Simulation summary

[HSE06] PuCu2Si2 [I4/mmm] (remark: not the ground state): density of states within about 0.2 eV of the Fermi energy = 0.185 states/eV per atom, spin polarization P close to the Fermi level = -0.27 %, highest spin moment of any atom = 4.747 Bohr magnetons
[r2SCAN] Pt6Ni2Al, (001) film, about 8 Å thick (on the ordered crystal's own axes), with Pd for the outermost Pt: density of states within about 0.2 eV of the Fermi energy = 0.825 states/eV per atom, spin polarization P close to the Fermi level = -28.08 %, highest spin moment of any atom = 0.947 Bohr magnetons
[HSE12s] Rb2LaOsO6(110) [Fm-3m], film thickness 6.0 Å: density of states within about 0.2 eV of the Fermi energy = 0.441 states/eV per atom
[HSE06] IrBiO4(001) [P2_1/c], film thickness 7.3 Å: density of states within about 0.2 eV of the Fermi energy = 0.308 states/eV per atom
[HSE06] Ru2Co3Ni2(010) [Cm], film thickness 7.1 Å: density of states within about 0.2 eV of the Fermi energy = 0.245 states/eV per atom, spin polarization P close to the Fermi level = -19.55 %, highest spin moment of any atom = 2.291 Bohr magnetons
[HSE12s+SOC] NbWMo4(010) [Cmm2], film thickness 4.5 Å: density of states within about 0.2 eV of the Fermi energy = 0.809 states/eV per atom
[MS-B86bl] ScAu2Al [Fm-3m], (110) surface, 6.9 Å film (remark: doubtful): density of states within about 0.2 eV of the Fermi energy = 0.499 states/eV per atom
[r2SCAN] YZnGa3, (100) film, about 8 Å thick, with Al for the outermost Ga (remark: doubtful): density of states within about 0.2 eV of the Fermi energy = 0.296 states/eV per atom
[HSE06] V3Ru [Cmcm]: density of states within about 0.2 eV of the Fermi energy = 0.393 states/eV per atom
[mBEEF] TiCoNi4Al4(010) [Cm], film thickness 6.1 Å: density of states within about 0.2 eV of the Fermi energy = 0.661 states/eV per atom
[PBEsol] Ba2PtAs2 [C2/m]: density of states within about 0.2 eV of the Fermi energy = 0.421 states/eV per atom, shear modulus (VRH average) = 25.67 GPa, aggregate Young's modulus Y (VRH) = 66.20 GPa, Poisson's ratio (Voigt–Reuss–Hill average) = 0.289, longitudinal sound velocity v_l (polycrystalline) = 3.428 km/s, transverse sound velocity v_t of the polycrystalline aggregate = 1.867 km/s
[LDA] RuIr3(111) [Pm-3m], film thickness 8.8 Å (remark: doubtful): density of states within about 0.2 eV of the Fermi energy = 1.112 states/eV per atom